First-principles data

DFT-r2SCAN run on Sc3HfCd4 in P4/mmm finished: bulk modulus K = 81 GPa
MACE-MPA-0 (machine-learned potential) run on Pd₅Si₂ in C2/c, at 2 GPa finished: V/N = 14.8 A^3/atom